First-principles data

| crystal | case | functional | remark | result |
|---|---|---|---|---|
| reaction PtO(MeCp)* → PtO* + (MeCp)* on Pt(111) | - | harmonic transition-state theory on optB88-vdW//rev-vdW-DF2 | the same calculation in rev-vdW-DF2 missed its lab check on barriers; an adsorbate's ring lies on the surface, and has nearly left its metal; the barrier may be far too high, as the path may not begin at the reactant's lowest pose | 200 °C forward rate constant, log10(k/s⁻¹) 6.7; 300 °C forward rate constant, log10(k/s⁻¹) 7.9; 400 °C forward rate constant, log10(k/s⁻¹) 8.8 |
| bare Mo(110) slab | C atom (bonded to 2 H and 2 C; C-C 1.53 to 1.54 Å) of intact adsorbed BuPO3H2, adsorbed at an areal density of 0.65/nm² | PBEsol ΔSCF on r2SCAN+rVV10 geometries | its lab check passed, but had no case like this | C 1s binding energy (referenced to the Fermi level, calibrated to one measured line) 285.77 eV |